First-principles data

SrInSn4 [Immm] | SCAN+rVV10 | density of states N(E) averaged over approximately EF ± 0.2 eV 0.417 states/eV per atom
ordered In0.5Al0.5S [C2/m, No. 12] | OFR2 | density of states N(E) averaged over approximately EF ± 0.2 eV 0.048 states/eV per atom
Ni3In2 [P-3m1, No. 164] | r2SCAN | density of states N(E) averaged over approximately EF ± 0.2 eV 0.775 states/eV per atom
La2Rh4FeSb3 [P-4m2, No. 115] | rMGGAC | density of states N(E) averaged over approximately EF ± 0.2 eV 0.586 states/eV per atom | spin polarization near EF -40.67 % | maximum atom-resolved spin moment 3.262 μB
AgGaTe2 [I4/mcm, No. 140] | LDA | density of states N(E) averaged over approximately EF ± 0.2 eV 0.199 states/eV per atom
In2Ga3NSb4 [R3m, No. 160] | PBEsol | density of states N(E) averaged over approximately EF ± 0.2 eV 0.224 states/eV per atom
Pd3Cu3Au2 [Cmmm], +1% biaxial strain in the (001) plane | MVS | density of states N(E) averaged over approximately EF ± 0.2 eV 0.366 states/eV per atom
MnAg3 [I4/mmm, No. 139] | r2SCAN (remark: not the ground state) | density of states N(E) averaged over approximately EF ± 0.2 eV 0.367 states/eV per atom | spin polarization near EF -21.86 % | maximum atom-resolved spin moment 4.486 μB
VSi4C5 [R3m, No. 160] | r2SCAN | density of states N(E) averaged over approximately EF ± 0.2 eV 0.118 states/eV per atom | spin polarization near EF 78.66 % | maximum atom-resolved spin moment 0.932 μB
InGe2Te3 [Immm, No. 71], -1.5% biaxial strain in the (001) plane | rMS-RPBEl | density of states N(E) averaged over approximately EF ± 0.2 eV 0.282 states/eV per atom
TiAu4 [I4/m, No. 87] | LDA | density of states N(E) averaged over approximately EF ± 0.2 eV 0.690 states/eV per atom
Ti2Ir3Ni2Al3 [P4mm, No. 99] | PBEsol+SOC | density of states N(E) averaged over approximately EF ± 0.2 eV 0.686 states/eV per atom
HoCoC [P4_2/mmc, No. 131] | PBEsol+SOC | density of states N(E) averaged over approximately EF ± 0.2 eV 1.635 states/eV per atom | maximum atom-resolved spin moment 3.585 μB | largest absolute orbital contribution to an atom's magnetic moment 4.020 μB
In4AlN4Sb [R3m], -2% biaxial strain in the (0001) plane | SOGGA | density of states N(E) averaged over approximately EF ± 0.2 eV 0.165 states/eV per atom
rock salt HgTe [Fm-3m, No. 225], at 4 GPa | TASK | density of states N(E) averaged over approximately EF ± 0.2 eV 0.513 states/eV per atom | ⟨vF⟩ 8.646 10⁵ m/s
CaCd5As4 [P-3m1, No. 164] | SCAN | density of states N(E) averaged over approximately EF ± 0.2 eV 0.120 states/eV per atom
ZrNb2Si2C5 [P3m1] | WC | density of states N(E) averaged over approximately EF ± 0.2 eV 0.377 states/eV per atom
CaPtGa6 [P4/mmm, No. 123], +0.5% biaxial strain in the (001) plane | PBEsol | density of states N(E) averaged over approximately EF ± 0.2 eV 0.282 states/eV per atom | elastic strain energy 0.099 meV per atom | mean in-plane stress (negative in compression) 0.397 GPa
CsKAl2Pb2 [P4mm, No. 99], on the lattice of CsKIn2Pb2 | HSE06 | density of states N(E) averaged over approximately EF ± 0.2 eV 0.260 states/eV per atom
VRh [P4/mmm], at 9 GPa | r2SCAN | density of states N(E) averaged over approximately EF ± 0.2 eV 0.996 states/eV per atom | ⟨vF⟩ 4.725 10⁵ m/s
VCo2Ga [Fm-3m] | PBEsol | density of states N(E) averaged over approximately EF ± 0.2 eV 0.493 states/eV per atom | ⟨vF⟩ 2.373 10⁵ m/s | spin polarization near EF 82.31 % | G_VRH 95.53 GPa | polycrystalline Young's modulus (Hill) 250.9 GPa | single-crystal elastic constant C11 297.5 GPa
V2CoGa [Immm] | vdW-DF2 | density of states N(E) averaged over approximately EF ± 0.2 eV 1.099 states/eV per atom | ⟨vF⟩ 2.332 10⁵ m/s
Rh5Pt [P-62m, No. 189], on the lattice of Pd5Pt | HSE12s | density of states N(E) averaged over approximately EF ± 0.2 eV 1.041 states/eV per atom
shandite-type Ni3In2Se2, +1% uniaxial strain along [1-100] | TPSS | density of states N(E) averaged over approximately EF ± 0.2 eV 0.542 states/eV per atom | elastic strain energy 0.394 meV per atom | uniaxial stress (tension positive) 0.900 GPa